DFT results

crystal; space group; method; complexity factor of the holes in HSE06; hole mass in HSE06, in the lightest direction [mₑ]; hole mass in HSE06, in the heaviest direction [mₑ]; least vertical distance from the holes' band to the next, near its edge, in HSE06 [eV]; assured complexity factor of the holes in HSE06; assured density-of-states mass of the holes in HSE06 [mₑ]
MgAlAsSe; R3m; HSE06; 1.8; 0.34; 7.24; 0.15; 1.8; 0.75